rev-vdW-DF2 gives the band of the Ge-H stretch of GeH bonded to two Ge (one mode per cell) at the reacting site after the step GeH3* → GeH* + H2(g) (at two bonded surface atoms (Ge-GeH3 and Ge-H)) on otherwise H-covered Ge(110) (1.4 nm² cell) (remark: the product may have lower forms) an ω_harm of 1812 cm^-1.

rev-vdW-DF2 predicts that the bond scission of adsorbed CH₂CCH that gives CHCCH* and H* on ruthenium (10-11) has a carbon-hydrogen distance in the activated complex (bond being broken) of 1.57 Å, a transition-state imaginary-mode wavenumber with immobile slab atoms, sign dropped of 897 cm^-1, a q_Bader(ads) at the TS of -0.75 e and a zero-point energy correction to the forward activation energy of -0.13 eV.